DFT results

Task: estimate the BEEF-vdW result for Pd3Hf in Pm-3m.
Answer: density of states within about 0.2 eV of the Fermi level 0.396 states/eV per atom, mean Fermi velocity 2.275 10⁵ m/s, shear modulus (Hill average) 79.18 GPa, Young's modulus (Hill average) 205.2 GPa, elastic constant C11 252.0 GPa and elastic constant C12 125.4 GPa

Task: estimate the PBEsol result for PbHg₃Te₄ in Amm2, #38.
Answer: density of states within about 0.2 eV of the Fermi level 0.243 states/eV per atom